- LaY$_{2}$Mg$_{3}$Ir$_{3}$ (Amm2, No. 38): r2SCAN meta-GGA states at the Fermi level 0.51 per eV per atom
- Pd$_{6}$Pt$_{2}$Al (C2/m, No. 12): r2SCAN meta-GGA states at the Fermi level 1.18 per eV per atom
- Heusler ScPd$_{2}$In (Fm-3m, No. 225): r2SCAN meta-GGA states at the Fermi level 0.48 per eV per atom
- Sc3Zr2Ag (P4/mmm): r2SCAN meta-GGA states at the Fermi level 1.10 per eV per atom
- Ga$_{3}$Sn (I4/mmm, No. 139): r2SCAN meta-GGA states at the Fermi level 0.41 per eV per atom
- La$_{2}$Ni$_{3}$Ga$_{2}$ (Cmcm, No. 63): r2SCAN meta-GGA states at the Fermi level 0.64 per eV per atom
- Sc$_{2}$RuIn$_{3}$ (P6$_{3}$/mmc, No. 194): r2SCAN meta-GGA states at the Fermi level 0.55 per eV per atom
- La$_{4}$Cu$_{2}$Ag$_{5}$ (P2/m, No. 10): r2SCAN meta-GGA states at the Fermi level 0.73 per eV per atom
- Ac$_{2}$SI$_{2}$ (R-3m, No. 166): r²SCAN+rVV10 states at the Fermi level 0.26 per eV per atom
- Pd7In3 (C2/m): r2SCAN meta-GGA states at the Fermi level 0.28 per eV per atom
- V3Ru (Fm-3m): r2SCAN meta-GGA states at the Fermi level 0.51 per eV per atom
- YIrPdIn (F-43m): r2SCAN meta-GGA states at the Fermi level 0.46 per eV per atom
- Rb$_{3}$Cu$_{8}$Se$_{6}$ (C2/m, No. 12): r2SCAN meta-GGA states at the Fermi level 0.32 per eV per atom
- Zr$_{3}$C$_{2}$ (C2/m, No. 12): r2SCAN meta-GGA states at the Fermi level 0.38 per eV per atom
- YRhGa$_{2}$ (Cmcm, No. 63): r2SCAN meta-GGA states at the Fermi level 0.64 per eV per atom
- ZrRh6Ge4 (P-6m2): r2SCAN meta-GGA states at the Fermi level 0.37 per eV per atom